Simulation summary

Compound & Symmetry & System & Method & Result \\
\hline
Be4K3O18P5 & P2_12_12 & - & r2SCAN+rVV10 & static k value 6.4 \\
CuNaO2 & Pnma & temperature: 300 & r2SCAN & four-phonon scattering rate of heat-carrying phonons normalized to their total rate at 300 K (Boltzmann equation, r2SCAN functional) 12 %; MFP below which phonons contribute 50% of κ_lat at 300 K (r²SCAN, BTE) 16.8 nm \\
KNi2Sb2 & I4/mmm & - & r2SCAN & average volume per atom 23.6 A^3/atom \\
RhSbTh & R3m & - & r2SCAN & ρ 10.32 g cm⁻³; E_hull (compound itself excluded from the hull) 102 meV atom⁻¹; cohesive energy (E_coh) 5.72 eV/atom; DOS at EF 0.32 per eV per atom \\
CoH6NaRa & F-43m & - & HSE06 & calculated electronic band gap 4.40 eV \\
Pt5Ti3 & Ibam & - & r2SCAN, from the optical spectrum & free-carrier plasma frequency ωp 2.59 eV \\
AsGeK & P6_3mc & - & r2SCAN+rVV10, averaged at 300 K & direction-averaged hole mass 0.37 mₑ \\
Ba6BiPb2 & I4mm & - & PBEsol & E_f -0.58 eV/atom \\
CsMoNbO6 & Ima2 & - & r2SCAN & calculated Kane energy at the minimum direct band gap 0.00 eV \\
CGe3La5 & P6_3/mcm & - & PBEsol & net spin moment 0.00 μ_B/atom \\
ordered Ga0.5Al0.5Cl2 & Pnma & - & HSE06 & calculated electronic band gap 5.20 eV \\
As2Be3Se2Si & P-4m2 & - & r2SCAN & net spin moment 0.00 μ_B/atom \\
Pd2PoSn & P-6m2 & - & PBE & E_f -0.38 eV/atom \\
La2CH2 & P-3m1 & - & r2SCAN & ρ 5.46 g cm⁻³; cohesive energy (E_coh) 4.49 eV/atom; DOS at EF 0.07 per eV per atom \\
Cl3KSc & P6_3/mmc & - & r2SCAN+rVV10 & energy width ΔE of the transparent range above the lowest plasmon resonance 3.98 eV; width of the hyperbolic energy window 1.43 eV; C* 24; perceptual lightness L* 36; a* value 20; CIELAB yellow-blue coordinate b* 13 \\
AlF5Sn & C2/c & - & HSE06 & calculated min. direct gap 4.80 eV \\